Simulation summary

Calculations on V2PdAgS4 (space group P-3m1) with vdW-DF-cx yield a mean density of states in a window of roughly ±0.4 eV centred on E_F of 0.444 states/eV per atom.